Simulation summary

Ag at the Σ7 (21-30)[0001] STGB in hcp Ru (substituting for Ru, 1.64 solute atoms per nm²) was studied in r²SCAN, where its min. Ag-Ru interatomic distance, d_min equals 2.72 Å, its Bader charge on the silver solute equals -0.02 e and its solute-induced expansion normal to the boundary (relative to the clean boundary) equals 0.06 Å.